DFT results

When a surface Ir atom (bonded to 9 Ir, and to S of the adsorbate; 0.1 Å above the adsorbate-free surface's top heavy atom) beside intact adsorbed MeSH on pristine Ir(111) (adsorbed at a surface density of 0.98 × 10¹⁴ per cm²) is calculated with RPBE ΔSCF on r²SCAN+rVV10 geometries (remark: its lab check passed, but had no case like this), the Ir 4f7/2 XPS peak position on a Fermi-referenced binding-energy scale calibrated with one measured line is 60.69 eV and the binding energy offset of the iridium 4f7/2 photoemission peak from the substrate's own peak is -0.12 eV.